We ran r2SCAN+rVV10 on tetrakis(dimethylamido)hafnium adsorbed on a full inhibitor layer of HCOOH (bound by HCOOH + OH* → CHO2* + H2O; 6.7 per nm²) on a-HfO2 (6.7 OH/nm²) (1.19 nm² cell) (remark: one patch of a glass that a learned potential made) and found that its nearest-neighbor distance from the molecule's Hf to inhibitor O is 2.35 Å, its vertical distance of the precursor's Hf above the undisturbed layer's highest heavy atom is 2.2 Å and its q_Bader of the adsorbed molecule is 0.03 e.